First-principles data

| formula | space group | case | functional | remark | net magnetic moment μ [Bohr magnetons per atom] |
|---|---|---|---|---|---|
| VBiSe2Te2 | #10 | - | r2SCAN | - | 0.00 |
| TiCo | #221 | - | LDA | doubtful | 0.00 |
| MnPdCoPt5 | Pmm2 | on the lattice of MnPdCoNi5 | PW91 | - | 0.59 |
| VCrO4-III | - | -0.5% uniaxial strain along [001] | HSE06 | - | 0.50 |